First-principles data

formula; symmetry; theory; result
Ca2Ga3Si; Pmm2, #25; r2SCAN; "dNN(Ga–Si) 2.39 Å; shortest Ga–Ga bond length 2.40 Å; dNN(Ca–Ga) 3.26 Å; dNN(Ca–Si) 3.26 Å"
KCrSe2; R3m, #160; r2SCAN; "dNN(Cr–Se) 2.58 Å; dNN(K–Se) 3.23 Å"
Ba3Au4Sb4; C2/m, #12; r2SCAN+rVV10; "dNN(Au–Sb) 2.70 Å; dNN(Ba–Au) 3.33 Å"
Y2Si; C2/m, #12; r2SCAN; "shortest Si–Si bond length 2.45 Å; dNN(Y–Si) 2.91 Å"